{"formula": "clean (101) surface of TiO2 (anatase, I4_1/amd)", "case": "etch step PF3(g) → F (on 1 Ti) + PF2 (on 1 O and 1 Ti) (PF3 breaking its P-F bond), 1.16 nm² cell", "xc": "transition-state theory on RPBE//r2SCAN+rVV10", "remark": "not checked against measurements", "log₁₀ of the barrier-crossing rate (s⁻¹ per free site) from the gas phase at 25 °C and 1 Torr": -17.1, "log₁₀ of the barrier-crossing rate (s⁻¹ per free site) from the gas phase at 250 °C and 1 Torr": -9.3, "log₁₀ of the barrier-crossing rate (s⁻¹ per free site) from the gas phase at 600 °C and 1 Torr": -4.9}
{"formula": "w-Al0.75Sc0.25N:La with La at 8.33% of cation sites", "case": "(0001) film at -2% biaxial strain, one quasi-random Al32Sc12La4N48 cell, single domain", "xc": "DFT-LDA", "remark": "the same calculation in r2SCAN+rVV10 missed its lab check", "effective piezoelectric coefficient d33,f of a clamped film along the film normal [pm/V]": 8.62}
{"formula": "InBr⁻ formation by electron attachment to gas-phase InFBr with loss of a neutral fluorine atom", "xc": "PBE0-D3(BJ)//ωB97X-D3(BJ)", "remark": "not checked against measurements", "E_th (thermochemical, 0 K) [eV]": 2.13}
{"formula": "unsupported 3-cation-layer (001) slab cleaved from ferroelectric o-HfO2 (Pca21)", "case": "polar axis c, with 1 × (OH⁻ added on the positive face and H⁺ added on the negative face) per 26 Å² cell", "xc": "LDA on r2SCAN+rVV10 geometries", "remark": "not checked against measurements", "γ_surf (mean of both faces, relative to the crystal and free H2O at 0 K) [J m⁻²]": 1.36, "formation energy relative to monoclinic P21/c bulk and gas-phase H2O at 0 K [meV per cation]": 787.6, "parent bulk phase energy with the monoclinic (P21/c) bulk set to zero [meV per cation]": 48.6, "total-energy change per pair of compensating surface charges, relative to the bare film, with H2O consumed (negative if favored) [eV]": -3.909}